Formula & Symmetry & System & Functional & Result \\
\hline
IrO2 & P42/mnm & - & DFT (r2SCAN) & density of states within about 0.2 eV of the Fermi level 0.472 states/eV per atom; Drude plasma energy (mean over directions) 3.909 eV; Drude plasma energy (in the basal plane) 4.233 eV; Drude plasma energy (along c) 3.161 eV; resistivity times mean free path, ρλ (mean over directions) 12.02 10⁻¹⁶ Ω m²; resistivity times mean free path, ρλ (in the basal plane) 10.68 10⁻¹⁶ Ω m² \\
tetragonal CaPtNiGa$_2$ & No. 119 & - & hybrid DFT (HSE06) & density of states within about 0.2 eV of the Fermi level 0.317 states/eV per atom \\
orthorhombic WRuRhPt & No. 47 & - & LDA (VWN) & density of states within about 0.2 eV of the Fermi level 0.827 states/eV per atom; mean Fermi velocity 3.769 10⁵ m/s \\
tetragonal PtNiCoAl$_3$ & No. 99 & - & r2SCAN-L & density of states within about 0.2 eV of the Fermi level 0.486 states/eV per atom \\
trigonal Nb$_2$Ru & No. 164 & - & DFT (PBEsol) & density of states within about 0.2 eV of the Fermi level 0.480 states/eV per atom; shear modulus (Hill average) 96.49 GPa; Young's modulus (Hill average) 254.7 GPa; elastic constant C11 354.9 GPa; elastic constant C12 164.9 GPa; elastic constant C13 184.6 GPa \\
L12 CrNi$_3$ & No. 221 & -2% uniaxial strain along [001] & DFT (PBEsol) & density of states within about 0.2 eV of the Fermi level 1.103 states/eV per atom; mean Fermi velocity 2.103 10⁵ m/s; spin polarisation near the Fermi level 79.58 %; largest spin moment on one atom 2.000 μB; energy relative to the unstrained cell 2.761 meV/atom; uniaxial stress, positive in tension -4.042 GPa \\
ScCoFeGe2 & I-4m2 & - & rMS-RPBEl & density of states within about 0.2 eV of the Fermi level 0.500 states/eV per atom \\
tetragonal Hf$_2$ZrCuN & No. 123 & on the lattice of Hf2ZrAgN & hybrid DFT (HSE06) & density of states within about 0.2 eV of the Fermi level 0.330 states/eV per atom \\